Simulation summary

monoclinic Cd2Al3GaSe8 (C2) was studied in HSE06 hybrid DFT (remark: doubtful: it includes the strain energy of another functional's geometry), where its mixing energy relative to CdGa2Se4 and CdAl2Se4 in the I-4 structure equals 0.191 meV atom⁻¹. The neutral point defect Nb(V) in orthorhombic Nb2V2CN3 (Imm2) (32-site supercell, all Δμ = 0 relative to the elemental phases) was studied in DFT (PBEsol), where its E_form equals 0.1 eV. Within r2SCAN meta-GGA, a hexagonal NiFe(11-20) slab (P-6m2) (4.9 Å thick film) is found to have a largest atomic spin magnetic moment of 3.129 μB. Within r2SCAN+rVV10, monoclinic TaNbP2 (Pc) (remark: doubtful: it includes the strain energy of another functional's geometry) is found to have a mixing energy relative to NbP and TaP in the I41md structure of -2.104 meV atom⁻¹. Within PBE+D3(BJ), the point defect P(S) (site 3 of 6) in trigonal MoWS3Se (P3m1) (16.7% P doping) is found to have a unit-cell edge length a of 3.188 Å, a unit-cell parameter c of 24.25 Å, a ⟨d⟩ from the doped site to its 3 NNs of 2.428 Å and a relative change in mean atomic volume of -0.686 %. Within DFT (PBEsol), rhombohedral InAu3O2 (R-3m) (remark: doubtful) is found to have an E_f of -0.1 eV per atom. Within WC, trigonal In2BAs3 (P3m1) (+3% biaxial strain in the (0001) plane, indexed on the ordered cell) is found to have a N(E) within ~0.4 eV of E_F of 0.076 states/eV per atom. Within DFT (PBEsol), a slab model of the (010) surface of SrCl2 (roughly 13 angstroms thick) is found to have an IP of 7.5 eV. Within MS2, the (10-10) surface of wurtzite AlP (P63mc) (16.8 Å film) is found to have an E_vac − E_CBM of 3.7 eV. cubic CsRbSb2O6 (Fm-3m) was studied in DFT (PBEsol), where its E_f equals -1.4 eV per atom. NaLiGa2Te4 (I-4) was studied in DFT-LDA, where its E_f equals -0.5 eV per atom. The point defect N(C) (site 1 of 8) in rhombohedral MoSi7C8 (R3m) (12.5% N doping) was studied in DFT (PBE), where its N(E) within ~0.4 eV of E_F equals 0.196 states/eV per atom. Within DFT (PBEsol), Mg2Cd3Te5 (R3m) is found to have an atomic volume of 34 A^3/atom. The (100) surface of SrCaTi2O6 (I-42m) (10.9 Å film) was studied in PBE0, where its IP equals 7.6 eV. Within DFT (PBE), the (010) surface of Sc2InN3 (Immm) (9.2 Å film) is found to have an IP of 4.1 eV. Within DFT (PBEsol), a FeB-type LaSi(010) slab (4.0 Å thick film) is found to have a mean nearest-neighbour (NN) spacing of 2.674 Å, a slab thickness d between the centres of the outermost atoms of 2.130 Å and a shortest nearest-neighbor distance of 2.362 Å.